DFT results

At the HSE06 level, an interstitial carbon atom in rutile MgF2 shows a distance from the C atom to its nearest neighbour, F (charge +4) of 1.30 Å, a distance from the C atom to its nearest neighbour, F (charge +2) of 1.39 Å, a distance from the C atom to its nearest neighbour, F (charge 0) of 1.35 Å and a distance from the C atom to its nearest neighbour, F (charge -1) of 1.50 Å. According to ωB97M-V//r2SCAN+rVV10, AlMe2Cl adsorbed on Si(111), with one Cl on each top Si atom (coverage 0.87 per nm², intact) (remark: not checked against measurements; counts from the monomer, though the vapour can be largely dimers) has an adsorption energy (negative if bound) of -0.43 eV. At the r2SCAN+rVV10 level, initially bare cubic TaN(100), after replacing 7.8 N per nm² by O (0.77 nm² cell) (remark: a rebuilt layer, which a real surface needn't reach; the starting surface has a lower form) shows a mean Bader charge before the modification (surface Ta bonded to 1 O of the added atoms) of 1.90 e, a mean Bader charge after the modification (surface Ta bonded to 1 O of the added atoms) of 2.08 e, a mean length of the intact back bonds to N before the modification (surface Ta bonded to 1 O of the added atoms) of 2.221 Å and a mean length of the intact back bonds to N after the modification (surface Ta bonded to 1 O of the added atoms) of 2.148 Å. According to r2SCAN, antipolar orthorhombic (Pbca) ZrO2 with Ga on 3.12% of the cation sites and Ta on 3.12% of the cation sites (stress-free, one quasi-random Zr30GaTaO64 cell) (remark: not checked against measurements) has a calculated band gap (counting any defect levels) of 4.06 eV. At the a collision-limit estimate on ωB97M(2)//PBE0-D3(BJ) with Lindemann falloff level, the gas-phase reaction MoOCl → MoCl + O (remark: not checked against measurements) shows a log10 of an upper bound on the rate constant in s⁻¹ (300 °C, in 100 Pa of N2) of -47.3. At the HSE06 level, substitutional magnesium (Mg_Zn) with additional hydrogen near the a-HfO2/a-InGaZn4O7 heterointerface (2.3 Å from interface 1 on the amorphous InGaZn4O7 side) (remark: one site in one model) shows a net spin moment (charge state +1) of 0.00 μB. At the optB86b-vdW on r2SCAN geometries level, vacancy-assisted rhodium migration in cubic Al3Sc (No. 221) (occupying the Al lattice site, associated with a missing Al atom) (remark: not checked against measurements) shows a solute-vacancy binding energy (positive if they attract) of -0.13 eV. At the r2SCAN+rVV10 level, Zn-Zr co-doped wurtzite AlN with 8.33% Zn and 8.33% Zr on the cation sites ((0001) film, -2% epitaxial strain, one Al40Zn4Zr4N48 SQS supercell) shows a density of 3.887 g/cm³, an effective polar phonon frequency (perpendicular to c) of 652 cm-1 and an effective polar phonon frequency (along c) of 556 cm-1. At the PBEsol on HSE06 geometries level, titanium replacing silicon next to a carbon-site vacancy in 4H-SiC (No. 186) (4H polytype, charge -1, spin 1/2, on the hexagonal site of C and the quasi-cubic site of Si, about Cs symmetry, nucleus: Si with 3 C at 1.90 to 1.91 Å and 1 Ti at 2.63 Å, 2.63 Å from the atom with the most spin) (remark: the isotropic part lacks core polarization) shows an isotropic ²⁹Si hyperfine coupling a of 22.2 MHz and an axial ²⁹Si hyperfine coupling b (A∥ = a + 2b) of 0.98 MHz. According to ωB97X-D3(BJ), gaseous IrH(CO) (name: carbonylhydridoiridium) has a harmonic wavenumber (mode 1 of 6 in ascending order) of 406 cm-1, a harmonic wavenumber (mode 2 of 6 in ascending order) of 465 cm-1, a harmonic wavenumber (mode 3 of 6 in ascending order) of 616 cm-1, a harmonic wavenumber (mode 4 of 6 in ascending order) of 850 cm-1, a harmonic wavenumber (mode 5 of 6 in ascending order) of 2108 cm-1 and a harmonic wavenumber (mode 6 of 6 in ascending order) of 2439 cm-1. According to RPBE + a wind-force scattering model, a single Nb self-diffusion hop by the vacancy mechanism in cubic Nb3Al (No. 223) (migration path of 2.59 Å, initial-to-final site vector (0.5, 0, 0) in crystal coordinates) (remark: the same calculation in r2SCAN missed its lab check; the lattice has imaginary phonons in one or more functionals; the calculated sign isn't robust; its sign is often wrong in transition metals) has an electron-wind coefficient K, the wind's effective charge times the resistivity (negative if pushed along the electron flow) (current along the jump) of -42 μΩ cm. According to ωB97M-V/SMD//B3LYP-D4 with no outer waters, the aqueous conversion of [Cu(C2H4NO2)2(H2O)] (square pyramidal, doublet, ligand bound by 2 amine N and 2 carboxyl O) to [Cu(C2H4NO2)2] (square planar, doublet, ligand bound by 2 amine N and 2 carboxyl O) (balanced by liquid water; ligand, in any protonation state: glycinate) (remark: not checked against measurements) has a standard Gibbs energy change at 25 °C of 1.9 kJ/mol.